Crystal, Case, Theory, Remark, Result
one tantalum atom substituting for silicon in the uppermost plane of the silicon-terminated (112) face of tetragonal MoSi2, -, BEEF-vdW on rescaled rev-vdW-DF2 geometries, the same calculation in rev-vdW-DF2 missed its lab check on pure metals, formation energy of substitutional Ta on the Si site (referenced to the elemental solids) 1.39 eV; energy change on moving the impurity to this site from an equivalent site 4.4 Å below the surface -0.21 eV
one Ag atom filling a single Si vacancy in the top atomic layer of the Si-terminated (10-12) facet of NbSi2, -, BEEF-vdW on rescaled rev-vdW-DF2 geometries, the same calculation in rev-vdW-DF2 missed its lab check on pure metals, formation energy of substitutional Ag on the Si site (referenced to the elemental solids) 1.27 eV; energy change on moving the impurity to this site from an equivalent site 4.1 Å below the surface -1.37 eV
"Al_Ni in NiSi(010) (Ni/Si-terminated, site depth 0.1 Å)", "shortest axis b, longest axis c", rev-vdW-DF2, this method missed its lab check on pure metals, "reaction energy for substituting Al for Ni, consuming solid Al and forming ferromagnetic solid Ni 0.37 eV; energy change on moving the impurity to this site from an equivalent site 5.0 Å below the surface -1.60 eV"
Ti incorporated at one Si lattice site in the surface plane of CoSi2(110) with mixed Co–Si termination, -, rev-vdW-DF2, this method missed its lab check on pure metals, formation energy of substitutional Ti on the Si site (referenced to the elemental solids) 0.02 eV; energy change on moving the impurity to this site from an equivalent site 3.8 Å below the surface 0.34 eV
one copper atom substituting for silicon in the uppermost plane of the silicon-terminated (112) face of tetragonal WSi2, -, BEEF-vdW on rescaled rev-vdW-DF2 geometries, the same calculation in rev-vdW-DF2 missed its lab check on pure metals, formation energy of substitutional Cu on the Si site (referenced to the elemental solids) 0.45 eV; energy change on moving the impurity to this site from an equivalent site 4.4 Å below the surface -1.15 eV
sulfur incorporated at one Si lattice site 3.1 Å beneath the Si-terminated (111) surface of TiSi2 (C54), lattice constants ordered a < b < c, RPBE on rescaled rev-vdW-DF2 geometries, the same calculation in rev-vdW-DF2 missed its lab check on pure metals; the clean surface is partly reconstructed, E_f(S_Si) referenced to H2S(g) − H2(g) and solid Si 0.61 eV; energy change on moving the impurity to this site from an equivalent site 4.4 Å below the surface 0.02 eV
Zr in place of one Al atom 4.7 Å below the Al-terminated θ-CuAl2(001) surface, -, rev-vdW-DF2, this method missed its lab check on pure metals, formation energy of substitutional Zr on the Al site (referenced to the elemental solids) -0.52 eV
single B-for-Co substitution 2.1 Å under the mixed Al–Co termination of CoAl(110), boron relaxes away from the ideal site, BEEF-vdW on rescaled rev-vdW-DF2 geometries, the same calculation in rev-vdW-DF2 missed its lab check on pure metals, "substitutional formation energy E_f (μ_B from gaseous BH3 minus 3/2 H2, μ_Co from ferromagnetic solid Co) 1.04 eV"
"Mo_Al in IrAl(110) (Al/Ir-terminated, site depth 2.2 Å)", -, BEEF-vdW on rescaled rev-vdW-DF2 geometries, the same calculation in rev-vdW-DF2 missed its lab check on pure metals, formation energy of substitutional Mo on the Al site (referenced to the elemental solids) 2.57 eV; energy change on moving the impurity to this site from an equivalent site 4.4 Å below the surface -0.85 eV
Pd(111) slab with a single Sb-for-Pd substitution at 4.5 Å depth, -, RPBE on rescaled rev-vdW-DF2 geometries, the same calculation in rev-vdW-DF2 missed its lab check on pure metals, "energy change on replacing one palladium atom with antimony drawn from gaseous SbH3 less 3/2 H2, the removed atom going to solid palladium -2.93 eV"
Mn in place of one Mo atom 0.7 Å below the stepped Mo(321) surface, -, r2SCAN+rVV10 on rescaled rev-vdW-DF2 geometries, the same calculation in rev-vdW-DF2 missed its lab check on pure metals, substitution energy relative to an isolated Mn atom and bulk Mo -3.55 eV
N in place of one Co atom 4.3 Å below the Co/Si-terminated CoSi(100) surface, N relaxes off the site, r2SCAN+rVV10 on rescaled rev-vdW-DF2 geometries, the same calculation in rev-vdW-DF2 missed its lab check on pure metals; the slab may have a lower magnetic state; the clean slab may be magnetic, "substitutional formation energy E_f (μ_N from gaseous NH3 minus 3/2 H2, μ_Co from ferromagnetic solid Co) 4.10 eV"
single Pt-for-Ru substitution in the uppermost atomic plane of Ru(0001), -, rev-vdW-DF2, this method missed its lab check on pure metals, formation energy of substitutional Pt on the Ru site (referenced to the elemental solids) -0.65 eV; energy change on moving the impurity to this site from an equivalent site 4.2 Å below the surface -0.58 eV
Rh(100) slab with a single Ni-for-Rh substitution at 1.8 Å depth, -, r2SCAN+rVV10 on rescaled rev-vdW-DF2 geometries, the same calculation in rev-vdW-DF2 missed its lab check on pure metals, "substitutional incorporation energy of Ni from its ferromagnetic elemental solid, with the displaced Rh placed in solid Rh 0.23 eV; energy change on moving the impurity to this site from an equivalent site 3.7 Å below the surface -0.09 eV"
Si in place of one Ni atom in the top plane of the ferromagnetic Ni(111) surface, -, RPBE on rescaled rev-vdW-DF2 geometries, the same calculation in rev-vdW-DF2 missed its lab check on pure metals, "reaction energy for substituting Si for Ni, consuming solid Si and forming ferromagnetic solid Ni -1.71 eV; energy change on moving the impurity to this site from an equivalent site 4.0 Å below the surface -0.25 eV"
Al-terminated Al3Ta(110) with one Ta atom 1.3 Å below the surface replaced by S, sulfur relaxes away from the ideal site, RPBE on rescaled rev-vdW-DF2 geometries, "the same calculation in rev-vdW-DF2 missed its lab check on pure metals; metastable, as the impurity lies over 1 eV lower away from the site", E_f(S_Ta) referenced to H2S(g) − H2(g) and solid Ta 2.08 eV; energy change on moving the impurity to this site from an equivalent site 4.0 Å below the surface 0.25 eV
single Ag_Si defect 3.2 Å beneath the Si-terminated Mo3Si(110) surface, -, r2SCAN+rVV10 on rescaled rev-vdW-DF2 geometries, the same calculation in rev-vdW-DF2 missed its lab check on pure metals, formation energy of substitutional Ag on the Si site (referenced to the elemental solids) 2.73 eV
Ge in place of one Al atom 5.8 Å below the Al-terminated RuAl(100) surface, -, rev-vdW-DF2, this method missed its lab check on pure metals, formation energy of substitutional Ge on the Al site (referenced to the elemental solids) 0.51 eV
single Ru-for-Ni substitution 4.2 Å under the mixed Al–Ni termination of NiAl(110), -, RPBE on rescaled rev-vdW-DF2 geometries, the same calculation in rev-vdW-DF2 missed its lab check on pure metals, "reaction energy for substituting Ru for Ni, consuming solid Ru and forming ferromagnetic solid Ni -0.06 eV"
Ru in place of one Nb atom 2.2 Å below the Nb(110) surface, -, r2SCAN+rVV10 on rescaled rev-vdW-DF2 geometries, the same calculation in rev-vdW-DF2 missed its lab check on pure metals, formation energy of substitutional Ru on the Nb site (referenced to the elemental solids) -0.83 eV; energy change on moving the impurity to this site from an equivalent site 4.6 Å below the surface 0.38 eV
Sb_Rh substitutional defect 0.8 Å beneath the Si-terminated MnP-type RhSi(011) surface, "b < a < c setting, Sb relaxes off-site", RPBE on rescaled rev-vdW-DF2 geometries, the same calculation in rev-vdW-DF2 missed its lab check on pure metals, "energy change on replacing one rhodium atom with antimony drawn from gaseous SbH3 less 3/2 H2, the removed atom going to solid rhodium 0.66 eV"
Ge in place of one Pt atom 4.6 Å below the Pt(111) surface, -, r2SCAN+rVV10 on rescaled rev-vdW-DF2 geometries, the same calculation in rev-vdW-DF2 missed its lab check on pure metals, formation energy of substitutional Ge on the Pt site (referenced to the elemental solids) -0.92 eV
Mg in place of one Si atom 4.2 Å below the Si-terminated TaSi2(10-12) surface, -, r2SCAN+rVV10 on rescaled rev-vdW-DF2 geometries, the same calculation in rev-vdW-DF2 missed its lab check on pure metals, formation energy of substitutional Mg on the Si site (referenced to the elemental solids) 1.60 eV
Ir_W substitutional defect in amorphous WN, site average, DFT (r2SCAN), not checked against measurements; a learned potential made the glass, substitution energy with bulk Ir and bulk W as reference states 1.59 eV
single As-for-W substitution in the uppermost atomic plane of W(100), -, r2SCAN+rVV10 on rescaled rev-vdW-DF2 geometries, "the same calculation in rev-vdW-DF2 missed its lab check on pure metals; metastable, as the impurity lies lower away from the site", "energy change on replacing one tungsten atom with arsenic drawn from gaseous AsH3 less 3/2 H2, the removed atom going to solid tungsten -2.61 eV; energy change on moving the impurity to this site from an equivalent site 4.6 Å below the surface -4.23 eV"
Cu(111) slab with a single Ge-for-Cu substitution at 4.1 Å depth, -, BEEF-vdW on rescaled rev-vdW-DF2 geometries, the same calculation in rev-vdW-DF2 missed its lab check on pure metals, formation energy of substitutional Ge on the Cu site (referenced to the elemental solids) 0.05 eV
single Zn_Si defect 3.1 Å beneath the Si-terminated PtSi(011) surface, "shortest axis b, longest axis c", BEEF-vdW on rescaled rev-vdW-DF2 geometries, the same calculation in rev-vdW-DF2 missed its lab check on pure metals, formation energy of substitutional Zn on the Si site (referenced to the elemental solids) -0.08 eV; energy change on moving the impurity to this site from an equivalent site 5.1 Å below the surface 0.06 eV
single Co-for-Ir substitution in the uppermost atomic plane of Ir(111), -, BEEF-vdW on rescaled rev-vdW-DF2 geometries, the same calculation in rev-vdW-DF2 missed its lab check on pure metals, "substitutional incorporation energy of Co from its ferromagnetic elemental solid, with the displaced Ir placed in solid Ir 0.16 eV; energy change on moving the impurity to this site from an equivalent site 4.4 Å below the surface -0.04 eV"
In_Co in FM Co(0001) (site depth 4.0 Å), -, rev-vdW-DF2, this method missed its lab check on pure metals, "substitutional formation energy E_f (μ_In from gaseous InH3 minus 3/2 H2, μ_Co from ferromagnetic solid Co) -0.95 eV"
one indium atom incorporated at the ruthenium lattice site 4.2 Å below the ruthenium/silicon-terminated (110) surface of RuSi with the CsCl-type structure, -, r2SCAN+rVV10 on rescaled rev-vdW-DF2 geometries, the same calculation in rev-vdW-DF2 missed its lab check on pure metals, "energy change on replacing one ruthenium atom with indium drawn from gaseous InH3 less 3/2 H2, the removed atom going to solid ruthenium 2.76 eV"
single Ti_Al defect 5.4 Å beneath the Al-terminated Al3Ti(110) surface, -, rev-vdW-DF2, this method missed its lab check on pure metals, formation energy of substitutional Ti on the Al site (referenced to the elemental solids) 0.78 eV
Mo in place of one Ir atom 0.6 Å below the Si-terminated IrSi(011) surface, axes b < a < c, r2SCAN+rVV10 on rescaled rev-vdW-DF2 geometries, the same calculation in rev-vdW-DF2 missed its lab check on pure metals, formation energy of substitutional Mo on the Ir site (referenced to the elemental solids) 1.74 eV; energy change on moving the impurity to this site from an equivalent site 3.5 Å below the surface 0.29 eV